Compound & Space group & Case & Functional & Result \\
\hline
cadmium selenide(11-20) surface & P6_3mc, No. 186 & terminated by CdSe over CdSe & r²SCAN+rVV10 & outward relaxation of surface Cd atoms relative to the slab center -0.53 angstrom; outward relaxation of surface Se atoms relative to the slab center 0.20 angstrom \\
Ni3Sn4(10-11) surface & R-3m, No. 166 & terminated by Sn over Sn and Ni & r2SCAN meta-GGA & outward relaxation of surface Sn atoms relative to the slab center -0.35 angstrom \\
Y3GaS(100) surface & Cmcm, No. 63 & terminated by Y3GaS over Y3GaS & r²SCAN+rVV10 & outward relaxation of surface S atoms relative to the slab center 0.12 angstrom; outward relaxation of surface Y atoms relative to the slab center -0.10 angstrom; outward relaxation of surface Ga atoms relative to the slab center -0.30 angstrom \\
Remeika phase La3Ru4Sn13(110) surface & - & terminated by a half layer of Ru2Sn over 3 Sn & r2SCAN meta-GGA & outward relaxation of surface Ru atoms relative to the slab center -0.52 angstrom; outward relaxation of surface Sn atoms relative to the slab center -1.17 angstrom \\
Mg6In5Sn(011) surface & Immm, No. 71 & terminated by a half layer of Sn over Mg & r2SCAN meta-GGA & outward relaxation of surface Sn atoms relative to the slab center -0.23 angstrom \\
barium sulfide(211) surface & Pm-3m, No. 221 & terminated by a half layer of BaS over BaS & r²SCAN+rVV10 & outward relaxation of surface S atoms relative to the slab center 0.61 angstrom; outward relaxation of surface Ba atoms relative to the slab center 0.63 angstrom \\
Ba3Fe2O5Te & P4/mmm & (101) surface, ending in half a plane of BaTe over O & r2SCAN meta-GGA & outward relaxation of surface Te atoms relative to the slab center 0.02 angstrom; outward relaxation of surface Ba atoms relative to the slab center -0.29 angstrom \\
γ''-NbNi3 & I4/mmm & (101) surface, ending in half a plane of Ni over Ni and Nb & r2SCAN meta-GGA & outward relaxation of surface Ni atoms relative to the slab center -0.16 angstrom \\
beta-lithium aluminide(110) surface & - & terminated by LiAl over LiAl & r2SCAN meta-GGA & outward relaxation of surface Li atoms relative to the slab center 0.19 angstrom; outward relaxation of surface Al atoms relative to the slab center -0.04 angstrom \\
Ta4N5(101) surface & I4/m, No. 87 & terminated by N over Ta & r2SCAN meta-GGA & outward relaxation of surface N atoms relative to the slab center -0.12 angstrom \\
GdMoO4(110) surface & I4_1/amd, No. 141 & terminated by 2 O over GdMo & r²SCAN+U & outward relaxation of surface O atoms relative to the slab center 0.11 angstrom \\
AlZrSbO6(110) surface & P4_2nm, No. 102 & terminated by 2 O over O & r2SCAN meta-GGA & outward relaxation of surface O atoms relative to the slab center 0.01 angstrom \\
LaMg2Ni(100) surface & Cmcm, No. 63 & terminated by LaMg2Ni over LaMg2Ni & r2SCAN meta-GGA & outward relaxation of surface Ni atoms relative to the slab center -0.35 angstrom; outward relaxation of surface La atoms relative to the slab center -0.09 angstrom; outward relaxation of surface Mg atoms relative to the slab center 0.03 angstrom \\
Pd5Al3(201) surface & Pbam, No. 55 & terminated by PdAl over Pd & r2SCAN meta-GGA & outward relaxation of surface Al atoms relative to the slab center -0.09 angstrom; outward relaxation of surface Pd atoms relative to the slab center -0.04 angstrom \\
SrFe3(P2O7)2(010) surface & P2_1/c, No. 14 & terminated by O (out of FeO2) over O, P, O, FeO (out of FeO2) and O & r²SCAN+U & outward relaxation of surface O atoms relative to the slab center 0.20 angstrom \\
sodium tetrachloropalladate(101) surface & P4/ncc, No. 130 & terminated by Cl over Cl & r2SCAN meta-GGA & outward relaxation of surface Cl atoms relative to the slab center -0.32 angstrom \\
double perovskite Sr2GdSbO6(10-1) surface & - & terminated by O over O and O & r2SCAN meta-GGA & outward relaxation of surface O atoms relative to the slab center -0.38 angstrom \\
ZrMnRh2(001) surface & P4/mmm, No. 123 & terminated by a half layer of Rh over ZrMn & r2SCAN meta-GGA & outward relaxation of surface Rh atoms relative to the slab center -0.36 angstrom \\
Ba3Ga3N5(100) surface & C2/c, No. 15 & terminated by Ba over Ba and 2 N & r2SCAN meta-GGA & outward relaxation of surface Ba atoms relative to the slab center -0.16 angstrom \\
tellurium tetrafluoride(103) surface & P2_12_12_1, No. 19 & terminated by a half layer of F over F (out of TeF3), a half layer of Te2F2, TeF2 (out of TeF3), 2 F, 2 F, a half layer of F and 2 F & r²SCAN+rVV10 & outward relaxation of surface F atoms relative to the slab center 0.00 angstrom \\
Mg4VO5 & I4/m & (110) surface, ending in half a plane of VO over MgO & r²SCAN+U & outward relaxation of surface V atoms relative to the slab center 0.01 angstrom; outward relaxation of surface O atoms relative to the slab center -0.02 angstrom \\
B2 YCd(110) surface & - & terminated by YCd over YCd & r2SCAN meta-GGA & outward relaxation of surface Cd atoms relative to the slab center -0.06 angstrom; outward relaxation of surface Y atoms relative to the slab center -0.01 angstrom \\
Li2Tm3Ge3(100) surface & Cmcm, No. 63 & terminated by Li2Tm3Ge3 over Li2Tm3Ge3 & r2SCAN meta-GGA & outward relaxation of surface Li atoms relative to the slab center 0.40 angstrom \\
Ba2ZnAsN & P21/m & (001) surface, ending in Ba over As & r²SCAN+rVV10 & outward relaxation of surface Ba atoms relative to the slab center -0.06 angstrom \\
CsCl-type ZrRu(111) surface & - & terminated by a half layer of Ru over Zr & r2SCAN meta-GGA & outward relaxation of surface Ru atoms relative to the slab center -0.44 angstrom \\
Sr2ZnHfS5 & Cmc21 & (100) surface, ending in Sr2ZnHfS5 over Sr2ZnHfS5 & r2SCAN meta-GGA & outward relaxation of surface Sr atoms relative to the slab center -0.13 angstrom; outward relaxation of surface Hf atoms relative to the slab center -0.63 angstrom; outward relaxation of surface Zn atoms relative to the slab center -0.34 angstrom \\
ScMn2BC(100) surface & Cmcm, No. 63 & terminated by ScMn2BC over ScMn2BC & r2SCAN meta-GGA & outward relaxation of surface C atoms relative to the slab center 0.06 angstrom; outward relaxation of surface Mn atoms relative to the slab center 0.09 angstrom; outward relaxation of surface B atoms relative to the slab center -0.25 angstrom; outward relaxation of surface Sc atoms relative to the slab center -0.25 angstrom \\
BiPtTeO6(10-10) surface & P-31c, No. 163 & terminated by Te (out of PtTe) over a half layer of O, a half layer of O, Pt (out of PtTe) and Bi2O4 & r2SCAN meta-GGA & outward relaxation of surface Te atoms relative to the slab center -0.10 angstrom \\
BaNdInO4 & P21/c & (001) surface, ending in O over In & r2SCAN meta-GGA & outward relaxation of surface O atoms relative to the slab center 0.11 angstrom \\
MnFeSi2O6(010) surface & C2/c, No. 15 & terminated by a half layer of Fe over 2 O & r²SCAN+U & outward relaxation of surface Fe atoms relative to the slab center -0.32 angstrom \\
ordered Sc3.5Ga1.5N(010) surface & Cmmm, No. 65 & terminated by Sc over Ga & r2SCAN meta-GGA & outward relaxation of surface Sc atoms relative to the slab center -0.01 angstrom \\
TiCoP(100) surface & Pnma, No. 62 & terminated by Ti over Co & r2SCAN meta-GGA & outward relaxation of surface Ti atoms relative to the slab center -0.24 angstrom \\